Simulation summary

- BaRh₂PbBi in I4mm, No. 107: r²SCAN mass per unit volume 9.61 g/cm^3, atomisation energy per atom 4.05 eV/atom, N(E_F) 0.61 per eV per atom